Computed values

We ran LAK on r2SCAN geometries on an In atom (bonded to 6 O at 2.12 to 2.36 Å) in amorphous In-Ga-Zn-O (In:Ga:Zn = 5:1:3) (no defects, quench #5) (remark: such values missed their lab check, which had only other elements; a learned potential made the glass) and found that its quadrupole coupling C_Q of ¹¹⁵In is 112 MHz.
When the band of the Si-Cl stretch of Cl bonded to Si (one mode per cell) at the reacting site before the step Cl* + H* → HCl(g) (at two bonded surface atoms (Si-Cl and Ge-H)) on Si(110) surface with all other sites capped by H (1.3 nm² supercell) is calculated with GGA-PBEsol, the mean length of the stretching bonds is 2.093 Å.
We ran B2GP-PLYP-D3(BJ)//ωB97X-D3(BJ) on the gas-phase dissociation As(NH2)(NHtBu)2 → As(NH2)(NHtBu) + NHtBu (remark: not checked against measurements) and found that its bond dissociation energy at 0 K is 2.75 eV.
We ran PBEsol on HSE06 geometries on Ti on Zr's site next to a vacancy of O in monoclinic ZrO2 [P21/c] (charge -1, spin 1/2, on the O site with 3 Zr at a mean 2.09 Å, about C1 symmetry, nucleus: Zr with 6 O at 2.04 to 2.29 Å, 3.85 Å from the atom with the most spin) (remark: hardly checked against measurements for such a metal; the isotropic part is numerically unsure by about 3 MHz; the isotropic part lacks core polarization) and found that its isotropic ⁹¹Zr hyperfine coupling a is 21.3 MHz.
When F on O's site next to Sr on Hf's site in HfZrO4 [Pc] (polar orthorhombic phase, Hf and Zr in alternate (001) planes, charge 0, spin 1/2, on the O site with 2 Hf and 1 Zr at a mean 2.11 Å, about C1 symmetry, nucleus: Hf with 7 O at 2.09 to 2.19 Å, 2.12 Å from the atom with the most spin) is calculated with HSE (remark: this charge is never the stable one; the defect's images may have set the spin's place), the net spin on the atom (in its Voronoi cell) is -0.006 electrons, the net p spin on the atom (in its PAW sphere) is -0.001 electrons and the net d spin on the atom (in its PAW sphere) is -0.006 electrons.
We ran rev-vdW-DF2 on an ordered monolayer of the phosphonic acid C11H26NO3P (R-PO(OH)2 → RPO3H* + ½ H2, R = 11-aminoundecyl) on adsorbate-free Ir(111) surface (3.93 molecules/nm², 1 per cell) and found that its number of gauche bonds in the tails is 0 per cell, its mean number of bonds to the surface is 2 per molecule and its mean bond length from the molecule's O to the surface's Ir is 2.16 Å.
We ran PBE0-D3(BJ)//ωB97X-D3(BJ) on the gas-phase formation of Sc(SiCl3)Cl2 and SiCl4 from ScCl3 and Si2Cl6 by silylation (remark: not checked against measurements; the saddle lies below the separated products) and found that its activation enthalpy at 298 K (from separated reactants, singlet path) is 60.3 kJ/mol.
We ran rev-vdW-DF2 on the reaction SiH4* → SiH3* + H* on Si-terminated tetragonal MoSi2(112) precovered with 3.6 (Cp) per nm² (1.65 nm² surface supercell) (remark: the barrier may be too high, as the path starts above the reactants' lowest state; the layer rearranges into a higher form than its reference, and a lower one may exist; the search may have missed a lower arrangement of the layer) and found that its Si-H distance in the transition state (breaking bond) is 1.76 Å, its magnitude of the transition state's imaginary frequency (rigid slab) is 262 cm-1, its net Bader charge on the adsorbate in the transition state is -0.35 e and its zero-point correction to the forward barrier is -0.05 eV.